First-principles data

Crystal & Case & Method & Remark & Ta 4f7/2 core-level binding energy relative to E_F (calibrated against one experimental peak) [eV] \\
\hline
bare cubic TaN(100), distorted & surface Ta atom (bonded to 4 N, and to Se of the adsorbate; 0.6 Å below the adsorbate-free surface's top heavy atom) beside reacted H2Se (split into HSe (on Ta) and H (on N)), coverage 0.65 per nm² & RPBE ΔSCF on r²SCAN+rVV10 geometries & its lab check passed, but had no case like this; the thin slab distorts; the surface is metastable, as it has a lower form; the slab is probably too thin, so it may be 0.4 eV off; its calibration, in a metal, may not carry over; other products may be lower & 23.30 \\